1. molybdenum disilicide [I4/mmm], suspended 0.47 nm diameter [110]-oriented nanowire, wire stoichiometry Mo2Si4, 6 atoms in the 1D unit cell: PBEsol on rescaled r2SCAN geometries (remark: not checked against measurements; partly reconstructed from the ideal cut) energy per atom relative to the bulk crystal at 0 K 1.666 eV per atom, excess energy normalized by the nominal surface area at 0 K 2.38 J/m2
2. alpha-Al2O3 [R-3c], interstitial H next to interstitial H, charge -1, spin 1/2, about C1 symmetry, nucleus: O with 4 Al at 1.88 to 1.98 Å and 1 H at 2.01 Å, 2.01 Å from the atom with the most spin: HSE (remark: this charge is never the stable one) p-projected spin magnetization within the atom's PAW sphere 0.045 electrons
3. gas-phase GeHCl2 fragmenting into GeHCl and atomic chlorine: CCSD(T)//ωB97X-D3(BJ) (remark: not checked against measurements) bond dissociation energy at 0 K 2.52 eV
4. hydrogenated a-SiC containing 42 atom % H (Si40C44H60 supercell), one Ar atom, guest stationary in the most stable position of one cell, its centre 2.26 Å from the nearest atom of the empty glass, nearest guest–host pair Ar–H at 2.44 Å: r2SCAN+rVV10 (remark: the glass is a bond-switching model) harmonic vibrational frequency of the guest's highest mode with the glass atoms frozen 170 cm^-1, ω_harm of the guest (2nd highest mode, fixed host) 90 cm^-1, ω_harm of the guest (3rd highest mode, fixed host) 80 cm^-1
5. AlN(10-10) with NH2 and H coadsorbed one per site on all first-layer Al and N atoms respectively, band of the symmetric N-H stretch of weakly hydrogen-bonded NH2 bonded to Al (4 modes per cell) at the reacting site before the step N-H* + Hf(NMe2)4 → N-Hf(NMe2)3* + HNMe2, simulation cell of 0.9 nm²: rev-vdW-DF2 harmonic vibrational frequency (intensity-weighted average) 3330 cm^-1
6. reaction [Pt(H2O)4]²⁺ + C2H3N3 ⇌ [Pt(C2H3N3)(H2O)3]²⁺ + H2O in aqueous solution, ligand, in any protonation state: 1,2,4-triazole: ωB97M-V/C-PCM//B3LYP-D4 with no outer waters (remark: the same calculation in ωB97M-V/SMD missed its lab check) lg K for complex formation at 25 °C 16.5
7. the gas-phase reaction LaCl3(OH2) → LaCl3 + H2O: a collision-limit estimate on r2SCAN-D4//PBE0-D3(BJ) (remark: not checked against measurements) maximum possible log10 k∞ at 200 °C, k∞ in s⁻¹ 6.5, maximum possible log10 k∞ at 300 °C, k∞ in s⁻¹ 8.3, maximum possible log10 k∞ at 400 °C, k∞ in s⁻¹ 9.5
8. α-cristobalite SiO2(101) with 4.9 Q³ silanols/nm², surface O atom (bonded to 2 Si, and to Zr of the adsorbate; 1.3 Å below the adsorbate-free surface's top heavy atom) beside intact adsorbed ZrBr4, surface concentration Γ = 0.61 nm⁻²: r2SCAN+rVV10 shortest O–Si bond length 1.64 angstrom, longest O-Si bond distance 1.66 angstrom, d(O–Zr_ads) 2.59 angstrom
9. monoclinic HfO2 of space group P21/c doped with Sc at a 3.12% cation-site fraction and H at a 1.56% anion-site fraction, unstressed, disorder represented by a single Hf31ScO63H quasirandom cell: r2SCAN+rVV10 (remark: not checked against measurements) shortest pseudocubic lattice parameter 5.093 angstrom, intermediate axis length of the pseudocubic unit cell 5.177 angstrom, longest pseudocubic lattice constant 5.263 angstrom
10. N(CH3)2(a) → CH3NCH2(a) + H(a) on the Si-terminated (10-12) face of NbSi2: harmonic transition-state theory on r2SCAN+rVV10//rev-vdW-DF2 (remark: the same calculation in rev-vdW-DF2 missed its lab check on barriers) log10 of the forward rate constant in s⁻¹ at 200 °C -1.8, log10 of the forward rate constant in s⁻¹ at 300 °C 0.8, log10 of the forward rate constant in s⁻¹ at 400 °C 2.6, log10 of the reverse rate constant in s⁻¹ at 300 °C, per site at unit coverages 2.4
11. parallel bilayer of MoSe2 on WSe2 with its upper layer shifted 5/6 of the cell's long diagonal from AbA AbA stacking, sites lettered from the bottom, anions in capitals, strained to a common lattice, AbA BcB is at 1/3: r2SCAN+rVV10 (remark: not checked against measurements) energy measured from that of the AbA BcB registry 44.77 meV per unit cell, distance from the top atomic plane of the lower layer to the bottom atomic plane of the upper layer 3.617 angstrom, potential step (top vacuum minus bottom vacuum) -15.5 mV
12. Heusler MgNi2Sn: HSE (remark: not checked against measurements) ballistic conductance per unit area across the (001) plane 0.906 ×10¹⁵ S/m², ballistic conductance per unit area across the (110) plane 0.910 ×10¹⁵ S/m², ballistic conductance per unit area across the (111) plane 0.935 ×10¹⁵ S/m², direction-averaged specific Sharvin conductance 0.917 ×10¹⁵ S/m²
13. aqueous conversion of [MoO2(HPO4)(OH)(H2O)2]⁻ (distorted octahedral, singlet, ligand bound by 1 phosphoryl O, protonated at phosphoryl O) to [MoO2(HPO4)(OH)]⁻ (trigonal bipyramidal, singlet, ligand bound by 2 phosphoryl O, protonated at phosphoryl O), balanced by liquid water; ligand, in any protonation state: phosphate: LC-ωPBE-D3(BJ)/SMD//B3LYP-D4 with no outer waters (remark: not checked against measurements) standard Gibbs free energy change at 25 °C -18.5 kJ mol⁻¹
14. cubic yttria [Ia-3], Y vacancy defect, charge -3, on the Y site with 6 O at 2.28 Å, atom: O with 3 Y at 2.13 to 2.24 Å, 2.6 Å from the defect: HSE06 ΔSCF on r2SCAN geometries (remark: such values missed their lab check) O 1s core-level shift relative to the perfect crystal -1.53 eV
15. Si32P4O74 model of phosphosilicate glass with one phosphorus atom per eight silicon atoms, one HF molecule, one amorphous cell, at its Si7O7 ring bottleneck, nearest atom 2.52 Å from the center in the gas-free matrix, minimum penetrant–matrix distance H–O 1.80 Å: PBE0-D3(BJ) on r2SCAN+rVV10 geometries (remark: not checked against measurements; the glass is a bond-switching model) permeation activation energy E_P (maximum along the most favorable pathway through the glass, measured from the free gas) -0.15 eV, migration energy E_m (deepest site to the peak of the lowest-barrier path across the glass) 0.53 eV
16. monoclinic HfO2 [P21/c], Te on O's site, on the O site with 4 Hf neighbours at a mean 2.20 Å, net spin 1 μB at charge +5 and 0 μB at charge +4, in a metastable form at charge +4: DD-r2SCAN (remark: it has rearranged away from the named sites; one charge is never the lowest (negative U); an unsure charge correction; the host also self-traps holes; such barriers missed their lab check, and real ones can be far lower) E_b,p (classical, CC diagram, q = +4 before capture) 0.14 eV, ΔE_b for h⁺ capture (Marcus), initial charge state +4 0.10 eV